DFT results

Compound, Symmetry, Case, Theory, Remark, Result
Ba4Ta2O9, P63/m, -, DFT-HSE06, -, calculated largest eigenvalue gap in the neighborhood of the Fermi level 5.601 eV; calculated energy separation between the highest filled and lowest empty states 5.601 eV
Sc6GaB2Al3N12, "P31m, no. 157", -, SevenNet-0 (machine-learned potential), -, atomic volume 11.7 Å^3/atom
Ti2Cu, "I4/mmm, no. 139", -, MACE-MPA-0 (machine-learned potential), -, atomic volume 15.3 Å^3/atom
Janus SnSSe, P3m1, "sheet, 4 layers", PBE+D3(BJ), doubtful, ionization potential (IP) 5.46 eV
SnPtSe4(110), "Imma, no. 74", 5.4 Å thick, PET-OMat-S (machine-learned potential), -, γ_surf 0.39 J/m2
WMn2B4, Immm, "(010) surface, 4.6 Å film", PET-OMat-S (machine-learned potential), -, γ_surf 3.06 J/m2
CaSnSiO5, C2/c, "Al substituting for Sn, 1 in 4", DFT-PBE, -, "a-axis length 6.724 Å; lattice parameter b 8.924 Å; lattice constant c 7.221 Å; doped-site bond distance d_avg, averaged over the 6 nearest neighbours 1.932 Å; relative change in volume per atom -2.532 %"
TiVCN, P4/mmm, "(110) surface, 8.3 Å film", DFT-r2SCAN, -, workfunction 3.61 eV